Calculated properties

Within r²SCAN, Sc₂Cu₃Ga (space group R-3m) is found to have a Ga 4p orbital occupancy per atom of 3.0 and a Ga 4p-band center vs. EF (occupied states) of -3.16 eV.

Sc6PTe3S2 (space group C2/m) was studied in r²SCAN, where its σ_abs/V for a small spherical nanoparticle in water at λ = 400–700 nm equals 18 μm²/μm³ and its σ_abs/V for a small spherical nanoparticle in water at λ = 700–1350 nm equals 11 μm²/μm³.

MnAu₅Al₂ (space group Pbam) was studied in r²SCAN, where its DOS(EF) (with SOC) equals 0.23 per eV per atom.

Within r²SCAN+rVV10, BaS2 (space group C2/c) is found to have a second-order elastic constant C46 of 3.8 GPa.

Within r²SCAN+rVV10, PdZr₂Te₄ (space group C2/m) is found to have an interband contribution to ε2 at 0.5 eV of 39, an interband contribution to ε2 at 0.75 eV of 34, an interband contribution to ε2 at 1 eV of 30, an interband contribution to ε2 at 1.25 eV of 18, an interband contribution to ε2 at 1.5 eV of 12 and an interband contribution to ε2 at 2 eV of 13.

AgTi₂S₄ (space group Fd-3m) was studied in r²SCAN, where its reflectivity at 450 nm equals 40 %, its reflectivity at 550 nm equals 33 %, its reflectivity at 633 nm equals 32 % and its reflectivity at 650 nm equals 32 %.

Cs₂NaPuF₆ (space group Fm-3m) was studied in r²SCAN+U, where its mean Bader charge on cesium atoms equals 0.91 e, its mean Bader charge on sodium atoms equals 0.91 e, its mean Bader charge on plutonium atoms equals 2.25 e and its mean Bader charge on fluorine atoms equals -0.83 e.

Within r²SCAN+rVV10, GdBrCl2 (space group C2/m) is found to have a hole effective mass along a direction 3° from [101] of 0.72 m0, a hole effective mass along [010] of 3.0 m0 and a hole effective mass along a direction 2° from [10−1] of 6.2 m0.

Within r²SCAN+U, BiNiO₃ (space group P-1) is found to have a mean Bader charge on bismuth atoms of 2.22 e, a mean Bader charge on nickel atoms of 1.32 e and a mean Bader charge on oxygen atoms of -1.18 e.

V₄Mn₂Al₃C₃ (space group C2/c) was studied in r²SCAN, where its net spin moment equals 0.4 μ_B/atom.

Gd₄PtCd (space group F-43m) was studied in r²SCAN, where its Cd 4d orbital occupancy per atom equals 9.9 and its Cd 4d-band center vs. EF (occupied states) equals -8.86 eV.

Within r²SCAN, SrSn(PO₄)₂ (space group C2/m) is found to have a second-order elastic constant C46 of -15.2 GPa.

Ba2Mn2O5 (space group Pbam) was studied in r²SCAN+U, where its absolute value of the nuclear quadrupole coupling constant of manganese equals 11.0 MHz and its highest NQR transition frequency for Mn equals 3.15 MHz.

Within r²SCAN+rVV10, Pa₃TeI₇ (space group P3m1) is found to have a net magnetization of 0.16 T.

Within r²SCAN, Sc₄PbC₂Bi (space group P-6m2) is found to have a mean Bader charge on scandium atoms of 1.63 e, a mean Bader charge on lead atoms of -1.02 e, a mean Bader charge on carbon atoms of -2.29 e and a mean Bader charge on bismuth atoms of -0.93 e.

Within r²SCAN, Ba₂CaZn₃ (space group Cmmm) is found to have a ΔEf of -0.2 eV atom⁻¹.